Simulation summary

Cs<sub>2</sub>Hg<sub>2</sub>NpSe<sub>5</sub> (#13)
functional: r2SCAN+rVV10
net magnetic moment μ: 0.00 Bohr magnetons per atom